| Formula | Space group | System | Functional | Electron affinity (EA) [eV] |
|---|---|---|---|---|
| MgCdSSe | P3m1 | (11$\bar{2}$0)-oriented surface, 10.4 Å thick film | DFT (r2SCAN) | 3.7 |